First-principles data

Task: estimate the r2SCAN+rVV10 result for Al₃CuPN₅ (C222₁, no. 20).
Answer: formation energy -1.16 eV/atom

Task: estimate the r2SCAN+rVV10 result for 2H-MnBaO₃ (P6₃/mmc, no. 194).
Answer: formation energy -2.69 eV/atom

Q: What does r2SCAN+rVV10 give for In₄Ni₆Rb (P3̄m1, no. 164)?
A: The formation energy is -0.12 eV/atom.

Q: What does r2SCAN give for Hf₃SrN₄ (R3̄m, no. 166)?
A: The formation energy is -1.76 eV/atom.

Task: estimate the r2SCAN+rVV10 result for Ag12Cd5AlSn5MoTe12Se12 (C2).
Answer: formation energy -0.27 eV/atom

Task: estimate the r2SCAN result for PbTi₂O (P6₃/mmc, no. 194).
Answer: formation energy -1.28 eV/atom

Q: What does HSE06 give for PbO (I4₁/a, no. 88)?
A: The formation energy is -1.01 eV/atom.
When PbO (phase not stated) is measured, the formation enthalpy is -217.32 kJ/mol (298.15 K).

Q: What does rev-vdW-DF2 give for SnAu₂SrSe₄ (I222, no. 23)?
A: The formation energy is -0.64 eV/atom.

Q: What does r2SCAN+rVV10 give for BeBa₂SiO₂N₂ (Cmc2₁, no. 36)?
A: The formation energy is -2.12 eV/atom.

Task: estimate the r2SCAN result for Ni₇Mo₃Ta₂P₁₁S₂ (P3m1, no. 156).
Answer: formation energy -0.67 eV/atom

Q: What does r2SCAN+rVV10 give for ScBaN₃ (Cmme, no. 67)?
A: The formation energy is -1.06 eV/atom.

Task: estimate the r2SCAN result for theta-TaN (P-6m2) (no spin).
Answer: formation energy -1.33 eV/atom
As measured, TaN (phase not stated) has a formation enthalpy of -252.3 kJ/mol, or -1.307 eV/atom (298 K).

Task: estimate the r2SCAN result for W₄Ti (I4/m, no. 87).
Answer: formation energy -0.06 eV/atom

Task: estimate the r2SCAN result for CmHf₆N₉ (R3̄, no. 148).
Answer: formation energy -1.80 eV/atom

Task: estimate the r2SCAN+U result for Cs₃Mo₁₂O₄₀As (I23, no. 197).
Answer: formation energy -1.97 eV/atom

Q: What does HSE06 give for Be₂ZnF₆ (C2/c, no. 15)?
A: The formation energy is -3.09 eV/atom.

Task: estimate the r2SCAN result for Zn₂Ru₄Si₃ (I4/mmm, no. 139).
Answer: formation energy -0.50 eV/atom

Q: What does r2SCAN+U give for Mn₃Si₂O₂₅P₆ (R3̄, no. 148)?
A: The formation energy is -2.40 eV/atom.

Q: What does PBEsol give for Ni₁₂CaGe₃As₄ (P6̄, no. 174)?
A: The formation energy is -0.38 eV/atom.

Task: estimate the r2SCAN result for AlLuO₃ perovskite.
Answer: formation energy -3.61 eV/atom

Q: What does HSE06+D3 give for GaLuS₂ (R3̄m, no. 166)?
A: The formation energy is -1.53 eV/atom.

Task: estimate the HSE06 result for Ba8S7 (Fm-3m).
Answer: formation energy -2.13 eV/atom

Task: estimate the r2SCAN result for Lu4Si9O3N14 (Cm).
Answer: formation energy -1.72 eV/atom

Task: estimate the r2SCAN result for CaCs₂Cl₄ (I4/mmm, no. 139).
Answer: formation energy -2.52 eV/atom